Task: estimate the r2SCAN + T-matrix and Boltzmann transport result for a Fe_C center in 4H-carborundum (4H polytype, quasi-cubic (k) C site, charge state +1, 1 unpaired electron, Fe relaxed off-site into an interstitial-beside-vacancy configuration, no free-carrier scattering, 1×10²⁰ cm⁻³, direction-averaged) (remark: this method missed its lab check on dopants that give free carriers; the defect's scattering is probably a little low; leaves out scattering by the defect's spin or reorientation; may not be converged in the phonon mesh).
Answer: lattice thermal conductivity at 300 K (with only the defect's force-constant change) 181 W/(m K)

Q: What does PBEsol (partly with r2SCAN force constants) + T-matrix and Boltzmann transport give for a Na_i center in zinc-blende indium(III) phosphide (F-43m, no. 216) (1×10²⁰ cm⁻³ of defects in the +1 charge state, neglecting phonon-carrier scattering) (remark: the same calculation in r2SCAN missed its lab check on dopants that give free carriers; the defect's scattering is probably a little low)?
A: The lattice thermal conductivity at 300 K (with only the defect's force-constant change, as if it had no mass) is 30.2 W/(m K).

Q: What does HSE06 (partly with r2SCAN force constants) + T-matrix and Boltzmann transport give for an Au_In center in rhombohedral IGZO (R3m, no. 160) (ordered structural model, uncharged defects at 1 × 10²⁶ m⁻³, orientation-averaged) (remark: the same calculation in r2SCAN missed its lab check; the real, disordered material conducts heat much less well)?
A: The lattice thermal conductivity at 300 K (free paths limited by boundaries to 20 nm) is 5.25 W/(m K), the lattice thermal conductivity at 300 K (free paths limited by boundaries to 100 nm) is 9.03 W/(m K) and the lattice thermal conductivity at 300 K (free paths limited by boundaries to 1000 nm) is 14.9 W/(m K).

Q: What does PBEsol (partly with r2SCAN force constants) + T-matrix and Boltzmann transport give for La on Al's site in AlSb (F-43m) (neutral, La relaxed off the site, like an interstitial beside a vacancy) (remark: the same calculation in r2SCAN missed its lab check)?
A: The lattice thermal conductivity at 300 K (1e17 defects/cm³) is 40.3 W/(m K), the lattice thermal conductivity at 300 K (1e18 defects/cm³) is 37.4 W/(m K), the lattice thermal conductivity at 300 K (1e19 defects/cm³) is 26.9 W/(m K), the lattice thermal conductivity at 300 K (1e20 defects/cm³) is 12.1 W/(m K) and the lattice thermal conductivity at 300 K (1e21 defects/cm³) is 4.32 W/(m K).